| formula | system | functional | remark | result |
|---|---|---|---|---|
| clean (0001) facet of Ru | reaction MoO2Cl2 → MoOCl* + O* + Cl* (in which further bonds part too), 1.01 nm² cell | RPBE//r2SCAN+rVV10 | r2SCAN+rVV10 missed its lab check on barriers; a higher saddle may lie on the way; the adsorbed molecule has a nearly broken bond; the saddle may be that of another motion | activation energy Ea referenced to the adsorbed state 0.34 eV |
| a-InGaZnO4 | 13 O atoms (those within 4 Å of the defect) at an O vacancy holding one H (charge +1; as H on metal; the missing O was bonded to 1 In, 2 Ga and 1 Zn; nearest metals Ga at 1.8 Å, Zn at 2.1 Å, In at 2.3 Å, Ga at 2.3 Å and Ga at 3.4 Å) | r²SCAN | not checked against measurements; a learned potential made the glass; without the cell's charged background, about 0.2 eV higher per unit of positive charge | average initial-state O 1s core-level binding energy shift relative to the same atoms in the defect-free structure 0.12 eV |
| α-cristobalite SiO2(101) with 4.9 single silanols per nm² | Co atom (in a molecule with no bond to the surface; bonded to 7 C) of intact adsorbed CoCp(CO)2, coverage 0.61 per nm² | HSE06 ΔSCF on r2SCAN+rVV10 geometries | not checked against measurements; less sure for a transition metal in a compound | core-level Co 2p3/2 binding-energy shift (relative to Co bonded to 7 C in gaseous CoCp(CO)2) 0.39 eV |
| gas-phase reaction Ga(NMe2)3 → GaH(NMe2)2 + MeN=CH2 | - | transition-state theory on CCSD(T)//PBE0-D3(BJ) | not checked against measurements | log10 k∞ (s⁻¹) at 200 °C -7.8; log10 k∞ (s⁻¹) at 300 °C -4.1; log10 k∞ (s⁻¹) at 400 °C -1.4 |
| OH- and NH-terminated β-Si3N4(0001) (6.0 OH/nm², 6.0 NH/nm²) | reaction O-H* + MoO2Br2 → O-MoOBr2(OH)*, 1.50 nm² cell, gas at 10 Pa | transition-state theory on optB88-vdW//r2SCAN+rVV10 | r2SCAN+rVV10 missed its lab check on sticking probabilities; a lower path may exist; the product can fall back, so it assumes a further step that takes 1 s; the slab has a lower form; with estimated vibrations | log10 of the net rate per site in s⁻¹ at 150 °C, for this reaction in the absence of competing ones -6.5; log10 of the net rate per site in s⁻¹ at 250 °C, for this reaction in the absence of competing ones -7.7; log10 of the net rate per site in s⁻¹ at 350 °C, for this reaction in the absence of competing ones -8.6; log10 of the net rate per site in s⁻¹ at 450 °C, for this reaction in the absence of competing ones -9.3 |
| amorphous In-Ga-Zn-O (In:Ga:Zn = 4:2:3) | In atom (neighbours O at 2.06, 2.08, 2.17, 2.19 and 2.24 Å; nearest metal In at 3.09 Å; 2.48 Å from the defect) at interstitial H (charge 0; as H on metal; nearest metals In at 2.0 Å, In at 2.2 Å, Ga at 2.3 Å, In at 2.5 Å and In at 3.3 Å) | LAK on r2SCAN geometries | a learned potential made the glass; the isotropic part lacks core polarization; this form is never the stable one in HSE06 | isotropic hyperfine parameter a for In-115 -62.0 MHz; principal hyperfine parameter Aii of ¹¹⁵In (smallest in magnitude) -59.9 MHz; intermediate-magnitude principal value of the ¹¹⁵In hyperfine tensor -62.1 MHz; ¹¹⁵In A-tensor principal value (largest by absolute value) -64.1 MHz |
| a-C:H with a hydrogen content of 36 at.% (simulation cell C96H54) | one Ar atom, at one cell's lowest site, centred 2.88 Å from the nearest atom of the undisturbed glass, closest contact Ar to H 2.89 Å | r2SCAN+rVV10 | not checked against measurements; the glass is a bond-switching model | solution energy (relative to the free gas, negative if bound) -0.33 eV; ZPE correction to the solution energy 0.01 eV |
| o-ZrO2 (Pca2₁, polar) | (001) film at -2% biaxial strain, uniform polarization reversal with the polar and spacer layers swapping roles | r2SCAN+rVV10 | - | VTS per cation 33.04 Å³; calculated band gap Eg (at the transition state) 4.70 eV |
| H-terminated Si(111) (one H per top Si atom) with 3.5 H per nm² additionally adsorbed | removal of one surface atom as SiH4(g), 1.15 nm² cell | r2SCAN+rVV10 | not checked against measurements; a rebuilt layer, which a real surface needn't reach; an upper bound | ΔE_rem (minimum over sites found, any ligands supplied by the surface) 1.41 eV |
| zincblende GeSi | interstitial vanadium, an ordered alloy, net spin 2 μB at charge +1 and 1 μB at charge 0, in a metastable form at charge +1 | DD-r2SCAN | the spin is unsure; such barriers missed their lab check, and real ones can be far lower | Marcus electron-capture barrier, q = +1 0.11 eV; Marcus activation energy for hole capture by the defect in charge state 0 1.26 eV |
| gas-phase dissociative ionization e⁻ + PhCHO → C7H5O (SMILES O=[C]c1ccccc1) + H⁺ + 2 e⁻ | parent molecule: benzaldehyde | r2SCAN-D4//ωB97X-D3(BJ) | - | thermodynamic energy threshold E_thr at 0 K 17.30 eV |
| free-standing (100)-oriented film of polar orthorhombic HfO2 (Pmn21, 3 cation layers thick) | indexed on a 3.4 × 5.1 × 3.8 Å cell, bare | one-shot HSE06 on r2SCAN+rVV10 orbitals and geometries | not checked against measurements | E(parent bulk) − E(monoclinic P21/c bulk) 136.2 meV per cation |